DFT (r2SCAN) run on Au2Sn3(10-11) surface [R-3c, #167], 11.7 Å thick film finished: N(E) within ~0.2 eV of EF = 0.441 states/eV per atom
DFT (LDA) run on CoPt2Ni [Pmm2], (110) surface, 8.6 Å film finished: N(E) within ~0.2 eV of EF = 1.315 states/eV per atom, spin polarization near the Fermi level = -59.71 %, maximum spin magnetic moment on a single atom = 1.941 Bohr magnetons
DFT (r2SCAN) run on Sr4In2Ga, slab model of the (10-11) surface, around 14 Å in thickness, indices relative to the ordered structure's axes, outermost Sr exchanged for Ba finished: N(E) within ~0.2 eV of EF = 0.964 states/eV per atom
SOGGA run on La3GaO [C2/m], (110) surface, 12.4 Å film finished: N(E) within ~0.2 eV of EF = 0.991 states/eV per atom
HSEsol run on TaNb2W8(100) surface [C2/m, #12], 7.8 Å thick film finished: N(E) within ~0.2 eV of EF = 0.681 states/eV per atom
DFT (r2SCAN) run on Cu6Al [R-3m], (11-20) surface, 6.5 Å film (remark: doubtful) finished: N(E) within ~0.2 eV of EF = 0.191 states/eV per atom
TM run on ordered Sr0.375Ca0.625 [R-3m, #166] finished: N(E) within ~0.2 eV of EF = 1.233 states/eV per atom
DFT (r2SCAN) run on TaRh2, slab model of the (001) surface, approximately 12 Å thick, with Ni on the outermost Rh sites finished: N(E) within ~0.2 eV of EF = 0.510 states/eV per atom
r2SCAN+rVV10 run on Y2SiSe [R-3m], (11-20) surface, 6.1 Å film finished: N(E) within ~0.2 eV of EF = 0.732 states/eV per atom
DFT-PBEsol run on Ni7As2Te(100) surface [I4/mmm, #139], 5.7 Å thick film finished: N(E) within ~0.2 eV of EF = 0.824 states/eV per atom
BEEF-vdW run on FeCo4(10-11) surface [P-3m1, #164], 8.5 Å thick film finished: N(E) within ~0.2 eV of EF = 1.005 states/eV per atom, spin polarization near the Fermi level = -71.75 %, maximum spin magnetic moment on a single atom = 2.752 Bohr magnetons
OFR2 run on Mg2ScSn3 [Cmmm, #65] finished: N(E) within ~0.2 eV of EF = 0.457 states/eV per atom
DFT (r2SCAN) run on SrCu2Si2(100) surface [I4/mmm, #139], 6.2 Å thick film (remark: doubtful) finished: N(E) within ~0.2 eV of EF = 0.428 states/eV per atom
WC run on Ba2Sr6Au [Fm-3m, #225] (remark: doubtful) finished: N(E) within ~0.2 eV of EF = 1.260 states/eV per atom
DFT-PBEsol run on Ru2PtAg [R3m, #160] finished: N(E) within ~0.2 eV of EF = 0.866 states/eV per atom, average electron speed at the Fermi level = 4.764 10⁵ m/s, arithmetic mean of the Voigt and Reuss shear moduli = 105.1 GPa, Hill Young's modulus EH = 275.4 GPa, C11 = 483.2 GPa, C12 = 174.9 GPa
DFT (r2SCAN) run on Cs2TlMnCl6, (110) film, about 8 Å thick (on the ordered crystal's own axes), with Br for the outermost Cl finished: N(E) within ~0.2 eV of EF = 0.281 states/eV per atom, spin polarization near the Fermi level = 100 %, maximum spin magnetic moment on a single atom = 3.902 Bohr magnetons